We ran TASK on r2SCAN+rVV10 geometries on Cl-doped 2H-MoSe2 (P63/mmc) with 2.08% of Se sites substituted (6.7×10²⁰ cm⁻³) (bulk van der Waals crystal, ordered neutral dopants, lattice fixed at undoped-host r2SCAN+rVV10 values, 3m site, without spin-orbit coupling) (remark: not checked against measurements; another form is close in energy, and other methods may prefer it; its carriers are neither clearly free nor bound) and found that its ΔE_VBM (doped minus undoped, host cores aligned) is -0.020 eV, its retained spectral weight at the valence band maximum (VBM) is 99 %, its Cl character of the VBM is 0.2 % and its minority-minus-majority spin splitting of the valence band maximum (VBM) is 0.037 eV.
We ran HSE06 on r2SCAN geometries on In2O3 (Ia-3) with Bi on 3.12% of the In sites (9.5×10²⁰ cm⁻³) (periodic array of neutral dopants, site beside 6 O, at the undoped r2SCAN lattice, site symmetry -3, no spin-orbit coupling) (remark: not checked against measurements; another form is close in energy, and other methods may prefer it) and found that its ΔE_VBM (doped minus undoped, host cores aligned) is -0.028 eV, its retained spectral weight at the valence band maximum (VBM) is 98 % and its Bi character of the VBM is 0.2 %.
We ran LAK on r2SCAN geometries on O-doped BAs (F-43m, 5.7×10²⁰ cm⁻³, 1.56% of As sites substituted) (periodically arranged neutral dopants, cell fixed to the undoped r2SCAN one, site point group mm2, spin-orbit interaction omitted) (remark: not checked against measurements; another form is close in energy, and other methods may prefer it) and found that its ΔE_VBM (doped minus undoped, host cores aligned) is -0.026 eV, its retained spectral weight at the valence band maximum (VBM) is 79 %, its O character of the VBM is 1.6 % and its minority-minus-majority spin splitting of the valence band maximum (VBM) is -0.015 eV.
When O-doped Ge (Fd-3m, 6.8×10²⁰ cm⁻³, 1.56 at.% substitutional O) (periodic array of neutral dopants, at the undoped r2SCAN lattice, site symmetry mm2, no spin-orbit coupling, conduction band edge taken at L) is calculated with LAK on r2SCAN geometries (remark: not checked against measurements; another form is close in energy, and other methods may prefer it), the ΔE_VBM (doped minus undoped, host cores aligned) is 0.040 eV, the retained spectral weight at the valence band maximum (VBM) is 74 %, the O character of the VBM is 0.6 %, the doping-induced conduction band edge shift (aligned at the host cores) is 0.051 eV, the spectral weight retained by the conduction band edge is 83 % and the O character of the CBM is 0.4 %.
We ran LAK on r2SCAN geometries on Zn2SnO4 (P4122) with 6.25% F substitution for O (3.1×10²¹ cm⁻³) (dopants neutral and periodically repeated, neighbours 3 Zn and 1 Sn, cell held at the undoped r2SCAN lattice, Wyckoff site symmetry 1, SOC off) (remark: not checked against measurements; another form is close in energy, and other methods may prefer it) and found that its ΔE_VBM (doped minus undoped, host cores aligned) is -0.036 eV, its retained spectral weight at the valence band maximum (VBM) is 83 %, its F character of the VBM is 0.0 %, its doping-induced conduction band edge shift (aligned at the host cores) is -0.250 eV, its spectral weight retained by the conduction band edge is 98 % and its F character of the CBM is 1.6 %.
We ran DFT-r2SCAN on InGaZnO4 (space group R3m) with 4% Sn substitution on the Zn sublattice (4.9×10²⁰ cm⁻³) (gallium and zinc occupying different crystal layers, neutral dopant superlattice, r2SCAN cell parameters of the undoped host, SOC excluded) (remark: not checked against measurements) and found that its ΔE_VBM (doped minus undoped, host cores aligned) is -0.028 eV, its retained spectral weight at the valence band maximum (VBM) is 88 %, its Sn character of the VBM is 0.0 %, its doping-induced conduction band edge shift (aligned at the host cores) is -0.116 eV, its spectral weight retained by the conduction band edge is 96 % and its Sn character of the CBM is 2.3 %.
When substitutionally Ge-doped MgZnO2 (Pmc21), Ge_Mg on 3.12% of the Mg sites, 6.6×10²⁰ cm⁻³ (ordered alloy, neutral dopants in a periodic supercell, undoped r2SCAN lattice parameters, without SOC) is calculated with LAK on r2SCAN geometries (remark: not checked against measurements), the ΔE_VBM (doped minus undoped, host cores aligned) is -0.030 eV, the retained spectral weight at the valence band maximum (VBM) is 84 %, the Ge character of the VBM is 0.0 %, the doping-induced conduction band edge shift (aligned at the host cores) is 0.207 eV, the spectral weight retained by the conduction band edge is 83 % and the Ge character of the CBM is 6.9 %.
When In-doped MgZnO2 (Pmc2₁), 12.5% In_Mg, 2.6×10²¹ cm⁻³ (ordered alloy, neutral dopants in a periodic supercell, undoped r2SCAN lattice parameters, without SOC) is calculated with TASK on r2SCAN geometries (remark: not checked against measurements), the ΔE_VBM (doped minus undoped, host cores aligned) is -0.059 eV, the retained spectral weight at the valence band maximum (VBM) is 96 %, the In character of the VBM is 0.6 %, the doping-induced conduction band edge shift (aligned at the host cores) is -0.734 eV, the spectral weight retained by the conduction band edge is 89 % and the In character of the CBM is 17 %.
When 2H-WS2:I (P63/mmc, 6.25% S-site substitution, [I] = 2.3×10²¹ cm⁻³) (bulk layered host at its undoped r2SCAN+rVV10 lattice constants, regularly spaced neutral dopants, without spin-orbit effects) is calculated with TASK on r2SCAN+rVV10 geometries (remark: not checked against measurements), the ΔE_VBM (doped minus undoped, host cores aligned) is 0.000 eV, the retained spectral weight at the valence band maximum (VBM) is 94 %, the I character of the VBM is 0.4 %, the doping-induced conduction band edge shift (aligned at the host cores) is -0.281 eV, the spectral weight retained by the conduction band edge is 82 % and the I character of the CBM is 6.1 %.
We ran DFT-r2SCAN on MgZnO2 (Pmc21) with Mo on 6.25% of the Mg sites (1.3×10²¹ cm⁻³) (ordered alloy, periodic array of neutral dopants, at the undoped r2SCAN lattice, site symmetry 1, no spin-orbit coupling) (remark: not checked against measurements; another form is close in energy, and other methods may prefer it) and found that its ΔE_VBM (doped minus undoped, host cores aligned) is -0.064 eV, its retained spectral weight at the valence band maximum (VBM) is 90 %, its Mo character of the VBM is 0.5 %, its minority-minus-majority spin splitting of the valence band maximum (VBM) is 0.021 eV, its doping-induced conduction band edge shift (aligned at the host cores) is -0.134 eV and its spectral weight retained by the conduction band edge is 78 %.
We ran TASK on r2SCAN geometries on wurtzite CdSe (P63mc) with I on 1.39% of the Se sites (2.4×10²⁰ cm⁻³) (periodic array of neutral dopants, at the undoped r2SCAN+rVV10 lattice, no spin-orbit coupling) (remark: not checked against measurements) and found that its ΔE_VBM (doped minus undoped, host cores aligned) is -0.016 eV, its retained spectral weight at the valence band maximum (VBM) is 99 %, its I character of the VBM is 0.2 %, its doping-induced conduction band edge shift (aligned at the host cores) is -0.026 eV, its spectral weight retained by the conduction band edge is 99 % and its I character of the CBM is 0.4 %.
When V-doped SiGe (F-43m, 6.25% of Ge sites substituted, 1.5×10²¹ cm⁻³) (ordered alloy, neutral dopants in a periodic supercell, undoped r2SCAN lattice parameters, without SOC) is calculated with TASK on r2SCAN geometries (remark: not checked against measurements), the ΔE_VBM (doped minus undoped, host cores aligned) is -0.138 eV, the retained spectral weight at the valence band maximum (VBM) is 73 %, the V character of the VBM is 18 % and the minority-minus-majority spin splitting of the valence band maximum (VBM) is 0.417 eV.
We ran DFT-r2SCAN on CdTe (F-43m) with Sb on 6.25% of the Te sites (9.0×10²⁰ cm⁻³) (periodic array of neutral dopants, at the undoped r2SCAN+rVV10 lattice, no spin-orbit coupling) (remark: not checked against measurements) and found that its ΔE_VBM (doped minus undoped, host cores aligned) is 0.220 eV, its retained spectral weight at the valence band maximum (VBM) is 84 %, its Sb character of the VBM is 17 %, its doping-induced conduction band edge shift (aligned at the host cores) is 0.111 eV, its spectral weight retained by the conduction band edge is 99 % and its Sb character of the CBM is 3.1 %.
We ran TASK on r2SCAN geometries on ZnO (space group P63mc) with 1.39% Tl occupancy of the Zn sites (5.9×10²⁰ Tl atoms per cm³) (neutral dopants on a regular lattice, r2SCAN cell of the dopant-free crystal, SOC off) (remark: not checked against measurements; its carriers are neither clearly free nor bound) and found that its ΔE_VBM (doped minus undoped, host cores aligned) is 0.005 eV, its retained spectral weight at the valence band maximum (VBM) is 98 %, its Tl character of the VBM is 0.1 % and its minority-minus-majority spin splitting of the valence band maximum (VBM) is 0.011 eV.
We ran TASK on r2SCAN+rVV10 geometries on F-doped 2H-MoTe2 (P63/mmc) with 1% of Te sites substituted (2.6×10²⁰ cm⁻³) (bulk van der Waals crystal, ordered neutral dopants, lattice fixed at undoped-host r2SCAN+rVV10 values, m (Cs) site, without spin-orbit coupling) (remark: not checked against measurements; another form is close in energy, and other methods may prefer it) and found that its ΔE_VBM (doped minus undoped, host cores aligned) is 0.001 eV, its retained spectral weight at the valence band maximum (VBM) is 98 %, its F character of the VBM is 0.1 %, its minority-minus-majority spin splitting of the valence band maximum (VBM) is 0.011 eV, its doping-induced conduction band edge shift (aligned at the host cores) is 0.003 eV and its spectral weight retained by the conduction band edge is 93 %.
We ran LAK on r2SCAN geometries on Ge-substituted cubic BN (F-43m) ([Ge] = 2.7×10²¹ cm⁻³, 3.12% of N sites) (periodic dopant array, charge state q = 0, cell fixed to the undoped r2SCAN lattice, local symmetry 3m, no SOC) (remark: not checked against measurements; another form is close in energy, and other methods may prefer it) and found that its ΔE_VBM (doped minus undoped, host cores aligned) is -0.408 eV, its retained spectral weight at the valence band maximum (VBM) is 72 %, its Ge character of the VBM is 3.4 %, its minority-minus-majority spin splitting of the valence band maximum (VBM) is 0.065 eV, its doping-induced conduction band edge shift (aligned at the host cores) is 0.005 eV and its spectral weight retained by the conduction band edge is 95 %.